Simulation summary

rev-vdW-DF2 run on the reaction SiI2* → SiI* + I* on Ni/Si-terminated NiSi(010) (axes b < a < c) (remark: not checked against measurements) finished: energy of reaction with all species adsorbed separately = -0.27 eV
LAK on r²SCAN geometries run on amorphous indium-gallium oxide (2:1 In:Ga), O atom (bonded to 3 In and 1 Ga; 3.23 Å from the defect) at an O vacancy (charge 0; the missing O was bonded to 1 In and 2 Ga; nearest metals Ga at 2.0 Å, In at 2.1 Å, Ga at 2.3 Å, In at 2.4 Å and In at 3.2 Å) (remark: such values missed their lab check; a learned potential made the glass) finished: ¹⁷O quadrupole coupling constant (C_Q) = -2.16 MHz